Within PBEsol, P at the O position (2-fold site) in Rb3NaW2O8 (P-3m1) (1 in 16) is found to have a calculated widest gap near the Fermi level of 2.341 eV and a calculated gap between filled and empty levels of 0.237 eV.
Au at the Ni position in RuNi2Ga3 (P4/mmm) (1 in 8) was studied in HSE06, where its density of states within about 0.4 eV of the Fermi level equals 0.269 states/eV per atom.
Within r2SCAN, the (010) face of BaPb4Se5 (Immm) (6.2 Å film) is found to have a surface energy of 0.19 J/m².
A neutral Zr vacancy in ZrNi3Ge2 (P63/mmc) (36-atom cell, from the pure elements) was studied in LDA (remark: doubtful: it includes the strain energy of another functional's geometry), where its formation energy equals 3.80 eV.
The (010) face of AgCu5 (Cmmm) (16.4 Å film) was studied in HISS, where its calculated band gap equals 0.00 eV.
ScTiNi4AlGa (Imm2) was studied in SevenNet-0 (machine-learned potential), where its formation energy equals -0.61 eV per atom.
Within HISS, the (001) surface of LaRhGe2 (Cmcm) (6.5 Å film) is found to have a work function of 4.03 eV.
Sc at the Nb position (site 1 of 2) in HfNb3C4 (Cmmm) (1 in 12) was studied in PBEsol, where its substitution energy equals -0.34 eV.
Within HSE12s+SOC, the (110) face of LaSc2Al3 (P4/mmm) (4.9 Å film) is found to have a calculated band gap of 0.00 eV.
Cu at the Cd position in CdZn4O5 (I-4m2) (1 in 5) was studied in r²SCAN+rVV10, where its net spin moment of the cell equals 1 μB and its largest spin moment on one atom equals 0.600 μB.
Within PBEsol, NaLiRu2O4 (Fdd2) is found to have a density of states within about 0.4 eV of the Fermi level of 0.509 states/eV per atom and an energy of mixing from LiRuO2 and NaRuO2 in the Pnnm structure of 5.408 meV/atom.
Within HSE12s, Pd4Ni2Si7Ge (Cm) (remark: doubtful: it includes the strain energy of another functional's geometry) is found to have an energy of mixing from Pd2NiGe4 and Pd2NiSi4 in the R-3m structure of -0.219 meV/atom.
Within r2SCAN, CdPbAsSb (Cm) is found to have a density of states within about 0.4 eV of the Fermi level of 0.148 states/eV per atom, a shear modulus (Hill average) of 15.46 GPa, a Young's modulus (Hill average) of 41.20 GPa, a Poisson's ratio (Hill average) of 0.333, a longitudinal speed of sound in a polycrystal of 3.079 km/s and a transverse speed of sound in a polycrystal of 1.543 km/s.
W at the As position in Cu3AsS2Se2 (Fmm2) (1 in 4) was studied in r²SCAN+rVV10+SOC (remark: doubtful: it includes the strain energy of another functional's geometry), where its substitution energy equals -0.48 eV.
A (10-10) film of Mn2Fe3Al4 (about 14 Å thick (on the ordered crystal's own axes)) was studied in optB88-vdW, where its net magnetic moment equals 0.90 μB per atom.
Within r²SCAN+SOC, the (010) face of TiTaMo3 (Fmm2) (4.5 Å film) is found to have a calculated band gap of 0.00 eV.
Pd3Cu2Au3 (Amm2) was studied in r2SCAN (remark: doubtful), where its energy of mixing from Pd3Cu5 and Pd3Au5 in the Cmmm structure equals -7.141 meV/atom.
VRh (P2/m) was studied in PET-OMat-S (machine-learned potential) (remark: without LO-TO splitting), where its highest zone-center phonon frequency equals 281 cm⁻¹.
Within HISS, the (11-20) face of CaPdSeO6 (P312) (7.5 Å film) is found to have a calculated smallest direct gap of 2.698 eV.
Neutral As on the P site (site 3 of 4) in Ga6P4AsSb (P3m1) (36-atom cell, from the pure elements) was studied in HSE06 (remark: doubtful: it includes the strain energy of another functional's geometry), where its formation energy equals 0.08 eV.
Within r2SCAN, HfTi3O8 (Immm) is found to have a volume of 10.9 Å³ per atom.
Within HISS, the (001) face of NiBiSe (P2_13) (6.1 Å film) is found to have an electron affinity of 4.47 eV.
MgPt4Ni2Pd2 (Imm2) was studied in LDA, where its net magnetic moment equals 0.02 μB per atom.
F at the C position in Ti3TaC (C2/m) (1 in 6) was studied in PBEsol, where its density of states within about 0.4 eV of the Fermi level equals 1.089 states/eV per atom.